Within DFT (r2SCAN), a Si dangling bond (backed by one Ge, one O and one Si) with P in place of the Si near the interface of HfO2/SiO2 on Si0.75Ge0.25(001) strained to Si (0.6 Å into the Si0.75Ge0.25 from interface 1, the upper (001) face of Si0.75Ge0.25 against SiO2) (remark: one site in one model; shallow levels aren't counted) is found to have a defect charge q stable over the whole Si0.75Ge0.25 bandgap of 0.00 e.

gaseous SrMe2⁻ (doublet, anion of: dimethylstrontium) was studied in ωB97X-D3(BJ), where its zero-point energy correction equals 1.729 eV.

the ε-TaN(10-11) surface reaction Ta(NH2)Cl2(ad) + H(ad) → Ta(NH2)Cl(ad) + HCl(ad) (N termination) was studied in optB88-vdW//rev-vdW-DF2 (remark: the same calculation in rev-vdW-DF2 missed its lab check; a much lower path may exist; the saddle is mainly another motion than the bond's breaking; a reactant or product has no intact minimum), where its barrier height from the separately adsorbed reactants equals 3.14 eV.

The reaction O-H* + HfCl4 → O-HfCl3* + HCl at a full inhibitor layer of (dimethylamino)trimethylsilane (bound by SiMe3(NMe2) + H* → SiC3H9* + C2H7N; 2.5 per nm²) on amorphous Si2N2O with 1.7 NH2, 3.4 OH and 3.4 NH per nm² (1.18 nm² cell, gas at 10 Pa) was studied in transition-state theory on r²SCAN+rVV10 (remark: not checked against measurements; from a constrained structure, not a true saddle; its edge-sharing tetrahedra may be unusually reactive; one patch of a glass that a learned potential made; the slab has a lower form; with estimated vibrations), where its log10 of the first-order pre-exponential factor for reaction of the adsorbed species in s⁻¹ at 250 °C equals 13.1 and its log10[k(250 °C)/s⁻¹] for the adsorbed precursor state reacting equals -7.9.